With PET-OMAD-S (machine-learned potential), we obtain for Sn<sub>2</sub>Pb<sub>3</sub>SeTe<sub>4</sub> in I4/mmm a shear modulus (VRH average) of 20.69 GPa, a VRH-averaged elastic modulus E of 53.18 GPa, a C<sub>11</sub> of 68.00 GPa, a C<sub>12</sub> of 48.19 GPa, a C<sub>13</sub> of 5.20 GPa and a C<sub>33</sub> of 119.1 GPa. With HSE06, we obtain for a neutral Bi vacancy in BiTl<sub>2</sub>LaSe<sub>4</sub> in P2/m (simulation box of 32 atoms) a computed maximum gap around the Fermi energy of 0.953 eV. Calculations on a neutral H vacancy (4-fold site) in CsNa2H3 in Immm (30-atom cell) with r2SCAN50 (remark: doubtful) yield a computed maximum gap around the Fermi energy of 3.107 eV. Calculations on neutral Pd on the Pt site (next to 5 Ge, 2 Pd, 2 Pt and 1 Si) in Pt<sub>5</sub>Pd<sub>3</sub>Si<sub>2</sub>Ge<sub>6</sub> in Pm (simulation box of 32 atoms) with HISS yield an electronic density of states near the Fermi level (within about 0.4 eV) of 0.215 states/eV per atom. With r2SCAN, we obtain for a neutral Al vacancy in InAl2BN4 in P-42m (64-atom cell) an average displacement of first-nearest-neighbor atoms away from the defect site of 0.315 Å and a maximum atomic displacement in the host lattice of 0.334 Å. Calculations on a neutral Sb vacancy (site 2 of 2) in ordered AlP<sub>0.25</sub>As<sub>0.25</sub>Sb<sub>0.5</sub> in P3m1 (simulation box of 32 atoms) with LDA (remark: doubtful) yield a total spin magnetic moment of the cell of 0.333 μB and a largest local spin magnetic moment μ<sub>spin</sub> of 0.041 μB. With GAM, we obtain for Sc<sub>5</sub>PBi<sub>4</sub> in Immm an electronic density of states near the Fermi level (within about 0.4 eV) of 0.321 states/eV per atom. With HSE06+D3, we obtain for a two-dimensional structure of CuC<sub>3</sub>NH<sub>4</sub>I in P-1 (2-layer) a computed E<sub>g</sub> of 2.03 eV. With MACE-MPA-0+D3(BJ) (machine-learned potential), we obtain for a (100)-oriented surface of Ag<sub>2</sub>MgSiS<sub>4</sub> in I-42m (5.5 Å thin film) a surface energy σ of 0.54 J/m^2. With PBEsol, we obtain for a Pt-for-Nb substitution in B1 NbC (1 out of 27) an electronic density of states near the Fermi level (within about 0.4 eV) of 0.391 states/eV per atom. Calculations on a neutral interstitial H atom in AlGa<sub>5</sub>As<sub>2</sub>Sb<sub>4</sub> in Pmm2 (24-atom simulation cell, with respect to the elemental phases) with r2SCAN yield a formation enthalpy of 1.50 eV. With LDA, we obtain for Na2YScSe4 in P2/m (remark: doubtful: it includes the strain energy of another functional's geometry) a formation energy of -1.68 eV atom⁻¹. With HISS, we obtain for a (11-20)-oriented surface of RbSbTe<sub>2</sub> in R3m (6.7 Å thin film) a computed E<sub>g</sub> of 1.32 eV. With mTASK, we obtain for a (110)-oriented surface of InSrBa in F-43m (5.8 Å thin film) a computed E<sub>g</sub> of 0.00 eV. With HSE06, we obtain for a (001)-oriented surface of KMnO4 (potassium permanganate) in Pnma, no. 62 (film 7.4 angstroms in thickness) a computed direct gap E<sub>g</sub>,dir of 3.630 eV. Calculations on neutral Sr on the Pt site in PtCa<sub>3</sub>Sr in Pm-3m (simulation box of 40 atoms) with vdW-DF-cx yield an electronic density of states near the Fermi level (within about 0.4 eV) of 0.730 states/eV per atom.